Computed values

crystal & symmetry & case & functional & N(E) within ~0.4 eV of E$_{F}$ [states/eV per atom] \\
\hline
RhPdBi$_{4}$ & P4/mmm & Pb$_{Bi}$, 1 out of 16 & hybrid DFT (HSE06) & 0.416 \\
Hf$_{2}$ZrNi$_{2}$Si$_{3}$ & C2/m & - & WC & 0.535 \\